With PET-OMat-S (machine-learned potential), we obtain for tetragonal Pb3SnSeTe3 (space group P4/mmm, No. 123) (biaxially strained by +3% in the (001) plane, cell otherwise fixed) a lowest optical phonon at the zone centre (negative if imaginary) of -64.52 cm⁻¹.

Calculations on orthorhombic ordered Mg0.25Cd0.75Te (space group Pmm2, No. 25) (shear strain of +2.4% between the [001] and [010] directions) with GGA-PBEsol yield a lowest optical phonon at the zone centre (negative if imaginary) of 32.48 cm⁻¹.

With PET-OMat-S (machine-learned potential), we obtain for B2 rhodium aluminide (space group Pm-3m, No. 221) (-2% (111) biaxial strain) a lowest optical phonon at the zone centre (negative if imaginary) of 254.6 cm⁻¹.

With rVV10, we obtain for monoclinic SnClBr3 (space group Cc, No. 9) (lattice fixed to that of PtClBr3) a lowest optical phonon at the zone centre (negative if imaginary) of 50.75 cm⁻¹.

Calculations on trigonal TlCdInCl6 (space group P312, No. 149) with r²SCAN yield a lowest optical phonon at the zone centre (negative if imaginary) of 34.74 cm⁻¹.

With r²SCAN, we obtain for monoclinic ZnTeO4 (space group P2/c, No. 13) (+3.6% (010) biaxial strain) a lowest optical phonon at the zone centre (negative if imaginary) of 107.9 cm⁻¹.

Calculations on BaAl2Te4 (space group I422) with r²SCAN yield a lowest optical phonon at the zone centre (negative if imaginary) of 30.39 cm⁻¹, a mean lattice thermal conductivity at 300 K of 1.570 W/(m K), a lattice thermal conductivity across the c axis at 300 K of 0.911 W/(m K), a lattice thermal conductivity along the c axis at 300 K of 2.888 W/(m K) and a mean lattice thermal conductivity at 300 K with a single isotope of each element of 1.587 W/(m K).

With r²SCAN, we obtain for tetragonal Mg2CdZn2Te5 (space group I-4m2, No. 119) a lowest optical phonon at the zone centre (negative if imaginary) of 34.14 cm⁻¹, a mean electronic relative permittivity of 6.475 and a long-wavelength refractive index (mean over directions) of 2.545.

Calculations on monoclinic magnesium tantalate (space group C2/m, No. 12) with MACE-MPA-0 (machine-learned potential) yield a lowest optical phonon at the zone centre (negative if imaginary) of -96.54 cm⁻¹.

Calculations on monoclinic NaICl2 (space group C2/c, No. 15) (-1% (001) biaxial strain) with PBE0 yield a lowest optical phonon at the zone centre (negative if imaginary) of 31.19 cm⁻¹.

Calculations on tetragonal In2Mg (space group I4/mcm, No. 140) with r²SCAN yield a lowest optical phonon at the zone centre (negative if imaginary) of 25.86 cm⁻¹.

Calculations on monoclinic lead tetrachloride (space group C2/c, No. 15) (at 4.5 GPa) with MACE-MPA-0+D3(BJ) (machine-learned potential) yield a lowest optical phonon at the zone centre (negative if imaginary) of 46.74 cm⁻¹.

With GGA-PBEsol, we obtain for tetragonal ScAl2N3 (space group I-4m2, No. 119) (at 2.5 GPa) a lowest optical phonon at the zone centre (negative if imaginary) of 206.2 cm⁻¹, a mean lattice thermal conductivity at 300 K of 90.84 W/(m K), a lattice thermal conductivity across the c axis at 300 K of 113.6 W/(m K) and a mean lattice thermal conductivity at 300 K with a single isotope of each element of 90.91 W/(m K).

With HISS, we obtain for B1 cadmium sulfide (biaxially strained by +1% in the (110) plane, cell otherwise fixed) a lowest optical phonon at the zone centre (negative if imaginary) of 104.0 cm⁻¹.

With GGA-PBEsol, we obtain for monoclinic ordered Sc0.5Ga0.5N (space group P2/m, No. 10) (-1.2% (100) biaxial strain) a lowest optical phonon at the zone centre (negative if imaginary) of 110.8 cm⁻¹.

Calculations on monoclinic ordered Si1.5Ge0.5C3 (space group Cm, No. 8) (+0.75% (100) biaxial strain) with r²SCAN yield a lowest optical phonon at the zone centre (negative if imaginary) of 168.6 cm⁻¹.

Calculations on K2HgSnSe4 (space group I-42m) (-3% biaxial strain in the (001) plane) with HSE yield a lowest optical phonon at the zone centre (negative if imaginary) of 40.47 cm⁻¹.

Calculations on monoclinic PbCd3Se2S2 (space group C2, No. 5) (shear strain of +4.5% between the [001] and [010] directions) with GGA-PBEsol yield a lowest optical phonon at the zone centre (negative if imaginary) of 33.53 cm⁻¹, a mean electronic relative permittivity of 7.253 and a long-wavelength refractive index (mean over directions) of 2.693.

With GGA-PBEsol, we obtain for B7N4P3 (space group I-4m2) a lowest optical phonon at the zone centre (negative if imaginary) of 185.7 cm⁻¹, a mean lattice thermal conductivity at 300 K of 111.5 W/(m K), a lattice thermal conductivity across the c axis at 300 K of 135.9 W/(m K) and a mean lattice thermal conductivity at 300 K with a single isotope of each element of 120.6 W/(m K).

With r2SCAN+D3(BJ), we obtain for triclinic MgBiSbF12 (space group P1, No. 1) (+1.5% (001) biaxial strain) a lowest optical phonon at the zone centre (negative if imaginary) of 72.13 cm⁻¹.

Calculations on cubic RaTiO3 (space group Pm-3m, No. 221) with r2SCAN+D3(BJ)-ATM yield a lowest optical phonon at the zone centre (negative if imaginary) of -293.0 cm⁻¹, a mean electronic relative permittivity of 6.214, a long-wavelength refractive index (mean over directions) of 2.493 and a birefringence (extraordinary less ordinary index) of 0.000.

Calculations on hexagonal CsLiS (space group P-6m2, No. 187) with PET-OMAD-S (machine-learned potential) yield a lowest optical phonon at the zone centre (negative if imaginary) of 96.38 cm⁻¹.

With PET-OMAD-S (machine-learned potential), we obtain for Mg2Pd2Al (space group Immm) (+1.5% uniaxial strain along [001]) a lowest optical phonon at the zone centre (negative if imaginary) of 70.26 cm⁻¹.

With GGA-PBEsol, we obtain for Cu2SnTe3 (space group Imm2) (at 3 GPa) a lowest optical phonon at the zone centre (negative if imaginary) of 39.84 cm⁻¹.

With GGA-PBEsol, we obtain for rhombohedral SbInF6 (space group R-3, No. 148) (lattice fixed to that of SbRhF6) a lowest optical phonon at the zone centre (negative if imaginary) of 76.68 cm⁻¹.

With PET-OMat-S (machine-learned potential), we obtain for orthorhombic Na2CaCl4 (space group Cmmm, No. 65) a lowest optical phonon at the zone centre (negative if imaginary) of 59.01 cm⁻¹.

With HISS, we obtain for tetragonal LuAgO (space group P4/nmm, No. 129) a lowest optical phonon at the zone centre (negative if imaginary) of 37.38 cm⁻¹.

Calculations on monoclinic Ac2Lu2Te5S (space group Cm, No. 8) (-0.8% (010) biaxial strain) with PET-MAD-S 1.6 (machine-learned potential) yield a lowest optical phonon at the zone centre (negative if imaginary) of 39.91 cm⁻¹.

Calculations on CoPd (space group P4/mmm) with PET-OMat-S (machine-learned potential) yield a lowest optical phonon at the zone centre (negative if imaginary) of 157.5 cm⁻¹.

With GGA-PBEsol, we obtain for Cu2CdSiSeTe3 (space group Cm) a lowest optical phonon at the zone centre (negative if imaginary) of 41.85 cm⁻¹.

With HSE12s, we obtain for trigonal GaB3N3As (space group P3m1, No. 156) a lowest optical phonon at the zone centre (negative if imaginary) of 117.7 cm⁻¹.

With r2SCAN+D3(BJ), we obtain for monoclinic Se2S (space group C2, No. 5) (biaxially strained by +1% in the (010) plane, cell otherwise fixed) (remark: doubtful: it relaxed to a cell whose proportions differ from the given one's by over 8%) a lowest optical phonon at the zone centre (negative if imaginary) of 106.0 cm⁻¹.